Calculated properties

We ran transition-state theory on HSE06-D3(BJ)//r2SCAN+rVV10 on the reaction O-H* + O-SiH2Cl* → (O)2SiH2* + HCl (later ligand exchange; following O-H* + SiH2Cl2 → O-SiH2Cl* + HCl; the grafted Si is bonded to one O of the surface) on Si(100)-(2×1), with one OH and one H on each dimer, and every OH on the same side of the row (1.18 nm² cell) (remark: r2SCAN+rVV10 missed its lab check on barriers) and found that its log10 of the rate constant in s⁻¹ at 100 °C is -3.5, its log10 of the rate constant in s⁻¹ at 200 °C is -0.4, its log10 of the rate constant in s⁻¹ at 300 °C is 1.6 and its log10 of the rate constant in s⁻¹ at 400 °C is 3.0.
We ran transition-state theory on HSE06-D3(BJ)//r2SCAN+rVV10 on the reaction SnH3* → SnH* + H2(g) (elimination from an adsorbed fragment; the group's H leaves with one of its own H atoms) at the two atoms of one dimer (Ge-SnH3 and Ge-H) on otherwise hydrogen-terminated Ge(001) 2x1 surface (slab model with a 2.56 nm² lateral cell) (remark: not checked against measurements; a higher saddle may lie on the way; a lower path may exist; the surface rearranged as it relaxed) and found that its log10 of the rate constant in s⁻¹ at 300 °C is 0.7, its log10 of the rate constant in s⁻¹ at 400 °C is 2.5 and its log10 of the rate constant in s⁻¹ at 500 °C is 3.8.
We ran transition-state theory on HSE06-D3(BJ)//r2SCAN+rVV10 on the reaction O-H* + O-ZnEt* → (O)2Zn* + C2H6 (later ligand exchange; following O-H* + ZnEt2 → O-ZnEt* + C2H6; the grafted Zn is bonded to one O and one OH of the surface) on hydroxylated wurtzite ZnO(0001) surface with a bridging OH density of 5.6 nm⁻² (slab model with a 1.08 nm² lateral cell) (remark: r2SCAN+rVV10 missed its lab check on barriers; may be largely strain; the polar slab has an unscreened field) and found that its log10 of the rate constant in s⁻¹ at 100 °C is -7.7, its log10 of the rate constant in s⁻¹ at 200 °C is -3.6, its log10 of the rate constant in s⁻¹ at 300 °C is -0.9 and its log10 of the rate constant in s⁻¹ at 400 °C is 1.0.
We ran transition-state theory on rev-vdW-DF2//r2SCAN+rVV10 on the reaction H2O → OH* + H* (dissociative adsorption) on pristine Ru(0001) surface (slab model with a 1.01 nm² lateral cell) (remark: r2SCAN+rVV10 missed its lab check on barriers) and found that its common logarithm of the rate constant in s⁻¹ for the adsorbed reactant to cross the barrier at 300 °C is 7.2 and its common logarithm of the rate constant in s⁻¹ for the adsorbed reactant to cross the barrier at 400 °C is 8.0.
When the reaction N-H* + InMe3 → N-InMe2* + CH4 (first ligand exchange) on β-Si$_3$N$_4$(0001) with 6.0 surface NH$_2$ and 6.0 surface NH species per square nanometre (slab model with a 1.50 nm² lateral cell) is calculated with transition-state theory on r2SCAN+rVV10 (remark: this method missed its lab check on barriers), the common logarithm of the rate constant in s⁻¹ for the adsorbed reactant to cross the barrier at 400 °C is 3.9.
When the reaction SiH3Cl(g) → SiH2Cl* + H* (dissociative adsorption) at neighbouring atoms of two dimers in one row (bare Ge and bare Ge) on 2×1 reconstruction of the clean Si(001) surface (slab model with a 2.36 nm² lateral cell) is calculated with transition-state theory on HSE06-D3(BJ)//r2SCAN+rVV10 (remark: r2SCAN+rVV10 missed its lab check on barriers; a state with two lone dangling bonds may have a lower, spin-polarized form), the common logarithm of the rate constant in s⁻¹ for the adsorbed reactant to cross the barrier at 800 °C is 9.1 and the common logarithm of the rate constant in s⁻¹ for the adsorbed reactant to cross the barrier at 1000 °C is 9.5.
When the reaction O-H* + ZrCl4 → O-ZrCl3* + HCl (first ligand exchange) on hydroxylated monoclinic HfO2(001), with 7.6 bridging OH per nm² (simulation box cross-sectional area: 1.06 nm2) is calculated with transition-state theory on r2SCAN+rVV10 (remark: this method missed its lab check on barriers; a higher saddle may lie on the way; a lower path may exist; the products lie above the transition state), the lg(k/s⁻¹) for passage over the barrier from the adsorbed state at 100 °C is -2.3, the lg(k/s⁻¹) for passage over the barrier from the adsorbed state at 200 °C is 1.0, the lg(k/s⁻¹) for passage over the barrier from the adsorbed state at 300 °C is 3.1 and the lg(k/s⁻¹) for passage over the barrier from the adsorbed state at 400 °C is 4.6.
We ran transition-state theory on rev-vdW-DF2//r2SCAN+rVV10 on the etch step (*O)Si(CH3)3 + HCl(g) + H2O(g) → (*O)SiCl(CH3)2 + CH4(g) + H2O(g) (HCl replacing CH3, with H2O as the proton's relay) on α-cristobalite SiO2(101) with 2.4 OSiMe3 and 2.4 OH per nm² (1.63 nm² cell) (remark: r2SCAN+rVV10 missed its lab check on barriers; a higher saddle may lie on the way) and found that its lg(k/s⁻¹) at 25 °C, reactant already adsorbed is -26.0, its lg(k/s⁻¹) at 250 °C, reactant already adsorbed is -9.4 and its lg(k/s⁻¹) at 600 °C, reactant already adsorbed is -0.6.
We ran transition-state theory on HSE06-D3(BJ)//r2SCAN+rVV10 on the reaction Mg(C5H5)2(g) + H* → MgC5H5* + C5H6(g) (exchange with a surface group; the molecule's C atom bonds to the surface group's H atom, and the rest of the molecule stays on the surface) at a surface N atom on hydrogen-terminated GaN(000$\bar{1}$) surface (θ_H = 0.75 ML, cell area 1.05 nm²) (remark: not checked against measurements; a lower path may exist) and found that its log10 of the rate constant in s⁻¹ from an intermediate at 700 °C is 4.7, its log10 of the rate constant in s⁻¹ from an intermediate at 900 °C is 6.0 and its log10 of the rate constant in s⁻¹ from an intermediate at 1100 °C is 6.9.
We ran transition-state theory on RPBE//r2SCAN+rVV10 on the etch step *Al + *OH + HF(g) + NH3(g) → *Al-F + H2O(g) + NH3(g) (HF turning OH into H2O, with NH3 as the proton's relay) on hydroxylated (0001) face of α-phase Al$_2$O$_3$ carrying 15.3 × 10¹⁴ bridging OH/cm² (periodic surface cell, 1.37 nm² in area) (remark: not checked against measurements; a lower path may exist; a surface atom is also pulled from its site; the products lie above the transition state) and found that its lg(k/s⁻¹) at 25 °C, reactant already adsorbed is -20.9, its lg(k/s⁻¹) at 250 °C, reactant already adsorbed is -7.0 and its lg(k/s⁻¹) at 600 °C, reactant already adsorbed is 0.4.
We ran transition-state theory on HSE06-D3(BJ)//r2SCAN+rVV10 on the ligand transfer O* + SOCl2 → O-SOCl* + Cl*, which hands Cl to a top Ga atom (originally bonded to 3 O) on clean (010)-oriented β-Ga$_2$O$_3$ slab (periodic surface cell, 1.37 nm² in area) (remark: not checked against measurements; a barrierless path may exist; the surface is metastable, as it has a lower form) and found that its lg(k/s⁻¹) at 150 °C, reactant already adsorbed is 11.8, its lg(k/s⁻¹) at 250 °C, reactant already adsorbed is 11.9 and its lg(k/s⁻¹) at 350 °C, reactant already adsorbed is 12.0.
When the reaction NH3(g) → NH2* + H* (dissociative adsorption; NH2 goes to the Si atom and H to the C atom) at an atom of a step's edge and a top atom bonded to it (bare C and bare Si) on otherwise hydrogen-terminated 4H-SiC(0001) surface with steps one bilayer high (slab model with a 2.62 nm² lateral cell) is calculated with transition-state theory on RPBE//r2SCAN+rVV10 (remark: r2SCAN+rVV10 missed its lab check on barriers), the common logarithm of the rate constant in s⁻¹ for the adsorbed reactant to cross the barrier at 1100 °C is 10.7, the common logarithm of the rate constant in s⁻¹ for the adsorbed reactant to cross the barrier at 1350 °C is 11.1 and the common logarithm of the rate constant in s⁻¹ for the adsorbed reactant to cross the barrier at 1600 °C is 11.3.